First-principles data

Formula  Space group  Functional  Reciprocal of the direction-averaged inverse hole effective mass [mₑ]
rhombohedral Bi4S3SeTe2  R3m  DFT-LDA  0.201